Computed values

r²SCAN gives Nb2WCu2Al4 (Cm) (remark: doubtful: the cell and its end members may not have kept one structure) an excess enthalpy over a mechanical mixture of C2/m W3Cu2Al4 and C2/m Nb3Cu2Al4 of -3.363 meV per atom.
GGA-PBEsol gives monoclinic NbW2Cu2Al4 (C2/m) (remark: doubtful: the cell and its end members may not have kept one structure) an excess enthalpy over a mechanical mixture of C2/m W3Cu2Al4 and C2/m Nb3Cu2Al4 of 11.04 meV per atom.